Computed values

With DFT (LDA), we obtain for the (110) facet of cubic zinc oxide [F-43m] (thickness t = 8.0 Å) a surface energy σ of 1.24 J m⁻².
Calculations on the (001) surface of LiAlO2 [P41212] (14.1 Å film) with RPBE (remark: doubtful: it includes the strain energy of another functional's geometry) yield a surface energy σ of 1.65 J m⁻².
With r2SCAN+D3(BJ), we obtain for the (11-20) surface of AlH3 [R-3c] (4.5 Å film) (remark: doubtful: it includes the strain energy of another functional's geometry) a surface energy σ of 0.75 J m⁻².
With DFT (LDA), we obtain for the (100) facet of orthorhombic Sr2Li2CTe [Pmn21] (thickness t = 4.1 Å) (remark: doubtful: it includes the strain energy of another functional's geometry) a surface energy σ of 0.51 J m⁻².
Calculations on the (11-20) surface of ScCuS2 [P3m1] (9.3 Å film) with DFT-PBEsol yield a surface energy σ of 0.75 J m⁻².
With DFT-PBEsol, we obtain for the (010) surface of NbMo5 [Cmmm] (4.5 Å film) a surface energy σ of 2.92 J m⁻².
Calculations on the (010) surface of CeSi [Pnma] (3.8 Å film) with PET-OMat-S (machine-learned potential) yield a surface energy σ of 0.88 J m⁻².
Calculations on the (010) facet of orthorhombic Al3CoRhRu [Amm2] (thickness t = 4.1 Å) with DFT-PBEsol yield a surface energy σ of 2.55 J m⁻².
Calculations on the (100) facet of orthorhombic ordered Cd0.5Hg0.5S [Pca21] (thickness t = 3.6 Å) with DFT (LDA) (remark: doubtful: it includes the strain energy of another functional's geometry) yield a surface energy σ of 0.41 J m⁻².
Calculations on the (100) surface of AgIn [C2/m] (12.2 Å film) with DFT-PBE yield a surface energy σ of 0.43 J m⁻².
Calculations on the (10-10) facet of hexagonal GaTi2 [P63/mmc] (thickness t = 7.7 Å) with DFT-PBEsol yield a surface energy σ of 2.35 J m⁻².
With LDA (VWN), we obtain for the (110) surface of CdO [Fm-3m] (5.1 Å film) (remark: doubtful: it includes the strain energy of another functional's geometry) a surface energy σ of 1.61 J m⁻². In the lab, CdO (Fm-3m) shows a mean surface energy of 0.5 J/m² (rough surface enthalpy from heat of dissolution of powder, heat of solution calorimetry).
Calculations on the (010) facet of monoclinic ordered Zr0.5Ti0.5Si [P21/m] (thickness t = 3.7 Å) with DFT-PBEsol (remark: doubtful: it includes the strain energy of another functional's geometry) yield a surface energy σ of 2.09 J m⁻².
With DFT-r2SCAN, we obtain for the (110) surface of MnFePdNi [P4mm] (7.6 Å film) (remark: doubtful: it includes the strain energy of another functional's geometry) a surface energy σ of 1.76 J m⁻².
Calculations on the (10-10) surface of Nb2CN [R-3m] (3.6 Å film) with DFT-PBE (remark: doubtful: it includes the strain energy of another functional's geometry) yield a surface energy σ of 2.21 J m⁻².
With MEAM (force field), we obtain for the (001) surface of NiCu2 [I4/mmm] (10.6 Å film) a surface energy σ of 1.39 J m⁻².
Calculations on the (100) surface of PbSnOF2 [Pmmn] (15.9 Å film) with SevenNet-0 (machine-learned potential) yield a surface energy σ of 0.20 J m⁻².
With DFT-PBE, we obtain for the (100) facet of orthorhombic Cu2RhZr3 [Cmmm] (thickness t = 9.1 Å) (remark: doubtful: it includes the strain energy of another functional's geometry) a surface energy σ of 1.52 J m⁻².
With DFT-PBE, we obtain for the (100) facet of tetragonal SnScSe2I [I-4m2] (thickness t = 6.8 Å) a surface energy σ of 0.26 J m⁻².
With optB86b-vdW, we obtain for the (11-20) facet of trigonal AlGaNP [P3m1] (thickness t = 5.2 Å) (remark: doubtful: it includes the strain energy of another functional's geometry) a surface energy σ of 0.85 J m⁻².
With DFT-PBE, we obtain for the (11-20) facet of trigonal NiCoAs2 [P-3m1] (thickness t = 7.2 Å) a surface energy σ of 0.98 J m⁻².
With EAM (force field), we obtain for the (111) facet of cubic Mg3Pd [Pm-3m] (thickness t = 4.8 Å) a surface energy σ of 0.56 J m⁻².
Calculations on the (110) facet of zinc-blende cadmium sulfide [F-43m] (thickness t = 6.2 Å) with CHGNet 0.3.0 (machine-learned potential) yield a surface energy σ of 0.23 J m⁻².
Calculations on the (110) facet of orthorhombic CoFeB [Fmmm] (thickness t = 7.1 Å) with DFT-PBEsol yield a surface energy σ of 3.01 J m⁻².